BiOI (bismuth(III) oxyiodide), ultrathin sheet / HSE06@PBE / ionization potential 6.84 eV
TaTiIr10 (Pmmm) / PET-OMat-S (machine-learned potential) / volume per atom 14.8 Å3/atom
Cu3PTe4 (P-43m) / MACE-MPA-0 (machine-learned potential) / lowest zone-centre optic mode frequency (negative when imaginary) 52.43 cm⁻¹
TiGa7 (Fm-3m) / PBEsol / volume per atom 16.6 Å3/atom